Calculated properties

According to PBEsol, tetragonal Cd4 Se5 Sn1 [#139] has a calculated energy band gap of 0.00 eV.